Computed values

- U-Co-Al compound U2Co2Al [P4/mbm], (100) slab, 7.0 Å film: GAM (remark: doubtful) DOS near EF (about ±0.2 eV) 1.930 states/eV per atom, electron spin polarization in an energy window around EF 64.66 %, maximum site-projected spin moment 2.814 μB
- Pd-Cu-Ga compound Pd5CuGa6 [Cmmm], (010) slab, 19.5 Å film: SOGGA DOS near EF (about ±0.2 eV) 0.324 states/eV per atom
- NbV2W3Mo6 [Cmmm], (010) surface, 14.0 Å film: MS-PBEl DOS near EF (about ±0.2 eV) 0.773 states/eV per atom
- W-Mo compound W3Mo2 [R-3m], (0001) slab, 13.6 Å film: r²SCAN+rVV10 DOS near EF (about ±0.2 eV) 0.568 states/eV per atom
- Pd-Ag-Sn compound PdAgSn4 [P4/mmm], (101) slab, 11.4 Å film: HISS (remark: doubtful) DOS near EF (about ±0.2 eV) 0.366 states/eV per atom
- CFeLaN [P4/nmm], (100) slab, 7.2 Å film: BLYP DOS near EF (about ±0.2 eV) 0.536 states/eV per atom
- Ag-Cu compound Ag2Cu7 [R-3], (11-20) slab, 4.6 Å film: DFT-LDA (remark: doubtful) DOS near EF (about ±0.2 eV) 0.308 states/eV per atom
- Hf5Fe4Pd [P4/mmm]: r2SCAN meta-GGA (remark: doubtful) DOS near EF (about ±0.2 eV) 0.348 states/eV per atom